First-principles data

C$_{10}$H$_{11}$Br$_{2}$CuNO$_{5}$S in P$\bar{1}$; r²SCAN+rVV10; mean Bader charge (Br): -0.09 e
C7H6Br2N4Zn in P21/c; r²SCAN+SOC; r2SCAN gap with the coupling: 3.27 eV
Pd$_{2}$Sr$_{3}$Zn$_{3}$ in Cmcm; r2SCAN; mean Bader charge (Sr): 1.30 e; mean Bader charge (Pd): -1.25 e; mean Bader charge (Zn): -0.46 e
In$_{2}$O$_{6}$Zn$_{3}$ in P1; HSE06; calculated band gap: 2.43 eV [measured: In2O6Zn3 (lamellar, wurtzite-type ZnO slabs interspersed with InO3 lamella, R-3m): band gap 2.6 eV]
CrO$_{9}$Sr$_{3}$V$_{2}$ in P$\bar{3}$m1; r2SCAN; mean spins with what they induce (Cr): 2.69 μB; mean spins with what they induce (V): 0.35 μB
B$_{5}$O$_{12}$Yb$_{3}$ in Pmna; r2SCAN; sizes of spin moments (with spin-orbit coupling, Yb): 0.85 μB; net spin moment (with spin-orbit coupling): 2.74 μB per formula unit
Ba$_{4}$O$_{12}$Ru$_{3}$Ta in R$\bar{3}$m; r²SCAN shifted to the HSE06 gap; refractive index at long wavelengths: 2.76; electronic permittivity: 7.61; refractive index at 589 nm: 2.20; birefringence at long wavelengths: 1.026; birefringence at 589 nm: 0.880; onset of direct absorption at 1 per μm: 1.62 eV
MgPt$_{3}$Si$_{4}$Sr$_{2}$ in P$\bar{4}$m2; r2SCAN; permittivity at 633 nm (ε1): -7.3; permittivity at 633 nm (ε2): 11